Computed values

## (311) Fe2Pt6Be surface (Fm-3m, No. 225)
DFT-r2SCAN results
surface energy per unit area: 1.11 J/m^2